Computed values

| crystal | symmetry | method | result |
|---|---|---|---|
| monoclinic V3Se4 | C2/m, no. 12 | DFT (r2SCAN) | V 3d orbital occupancy per atom 3.8; V 3d-band center vs. EF (occupied states) -1.97 eV; Se 4p orbital occupancy per atom 4.6; Se 4p-band center vs. EF (occupied states) -3.67 eV |
| rhombohedral BaIrSb2 | R-3m, no. 166 | r2SCAN+rVV10 | Sb 5p orbital occupancy per atom 3.7; Sb 5p-band center vs. EF (occupied states) -3.27 eV |
| tetragonal La2Pd3AuP4 | P-4m2, no. 115 | DFT (r2SCAN) | Au 5d orbital occupancy per atom 9.5; Au 5d-band center vs. EF (occupied states) -5.40 eV; P 3p orbital occupancy per atom 3.6; P 3p-band center vs. EF (occupied states) -4.13 eV |
| trigonal InGaWO6 | P-31c, no. 163 | DFT (r2SCAN) | Ga 4p orbital occupancy per atom 0.7; occupied Ga 4p band centre relative to the VBM -3.64 eV; W 5d orbital occupancy per atom 3.0; occupied W 5d band centre relative to the VBM -4.11 eV; O 2p orbital occupancy per atom 4.9; occupied O 2p band centre relative to the VBM -2.22 eV |
| orthorhombic RhGa5 | Cmcm, no. 63 | DFT (r2SCAN) | Rh 4d orbital occupancy per atom 8.4; Rh 4d-band center vs. EF (occupied states) -3.12 eV; Ga 4s orbital occupancy per atom 1.1; Ga 4s-band center vs. EF (occupied states) -6.33 eV; Ga 4p orbital occupancy per atom 1.9; Ga 4p-band center vs. EF (occupied states) -4.02 eV |
| rhombohedral In6PoO12 | R-3, no. 148 | DFT (r2SCAN) | O 2p orbital occupancy per atom 4.9; occupied O 2p band centre relative to the VBM -1.84 eV |
| hexagonal ScCuIn | P-62m, no. 189 | DFT (r2SCAN) | In 5p orbital occupancy per atom 2.7; In 5p-band center vs. EF (occupied states) -2.77 eV |
| orthorhombic SrCa3Si2 | Pmc21, no. 26 | DFT (r2SCAN) | Si 3p orbital occupancy per atom 4.4; occupied Si 3p band centre relative to the VBM -0.99 eV |
| monoclinic C15H16N2O2 | P21, no. 4 | r2SCAN+rVV10 | N 2p orbital occupancy per atom 3.4; occupied N 2p band centre relative to the VBM -4.15 eV |
| orthorhombic PdZn2 | Cmm2, no. 35 | DFT (r2SCAN) | Pd 4d orbital occupancy per atom 9.6; Pd 4d-band center vs. EF (occupied states) -3.40 eV; Zn 3d orbital occupancy per atom 10; Zn 3d-band center vs. EF (occupied states) -7.63 eV |
| Sc7Rh2Bi2 | Imm2 | DFT (r2SCAN) | Bi 6p orbital occupancy per atom 3.9; Bi 6p-band center vs. EF (occupied states) -3.02 eV |
| Rb2BaOs2O7 | I4/mmm | DFT (r2SCAN) | O 2p orbital occupancy per atom 5.0; occupied O 2p band centre relative to the VBM -3.93 eV |